Computed values

1. adsorbed atomic F on (2×1) Si(100) in which every dimer has one NH2 at one end and one H at the other, the NH2 ends all on the same side of the row, coverage 0.85 per nm²: r²SCAN+rVV10 (remark: a bond of the surface opens) adsorbate-induced shift of the vacuum level -0.09 eV, absolute value of the Hirshfeld magnetic moment on the adsorbate 0.00 μ_B
2. Si2H6 adsorbed on fluorinated α-Al2O3(0001), with 15.3 bridging F per nm², coverage 0.73 per nm², intact: r²SCAN+rVV10 adsorbate-induced shift of the vacuum level 0.04 eV
3. Si2H6 adsorbed on the hydroxylated (110) surface of rutile SnO2 carrying 4.7 terminal and 4.7 bridging OH per nm², coverage 0.78 per nm², intact: r²SCAN+rVV10 (remark: at best metastable, as a reacted form is lower in r2SCAN+rVV10) adsorbate-induced shift of the vacuum level 0.06 eV